DFT results

* Cu on Ga's site near the interface of amorphous Al2O3 on amorphous InGa3Zn2O8, 0.4 Å into the amorphous InGa3Zn2O8 from interface 1, at a site bonded to 4 O: HSE06 hybrid DFT (remark: one site in one model; a metastable level; includes a wider rearrangement of the stack; not converged with the cell's size; its depth differs with its charge; includes rebonding) ε_vert(+2→+1) − E_VBM(a-InGa3Zn2O8) 3.53 eV, lattice relaxation energy following the vertical +2 → +1 transition 1.82 eV, offset ΔQ of the potential energy minima in the configuration coordinate diagram, +2/+1 22.5 amu^½ Å